According to rigid-ion Morse (force field), MgZn2SiO5 (P4/nmm) (remark: doubtful: the cell and its end members may not have kept one structure) has a ΔE_mix vs. P4/nmm Zn3SiO5 and P4/nmm Mg3SiO5 of 14.33 meV/atom.
According to SevenNet-l3i5 (machine-learned potential), Mg2ZnSiO5 (Cmme) (remark: doubtful: the cell and its end members may not have kept one structure) has a ΔE_mix vs. P4/nmm Zn3SiO5 and P4/nmm Mg3SiO5 of 1.975 meV/atom.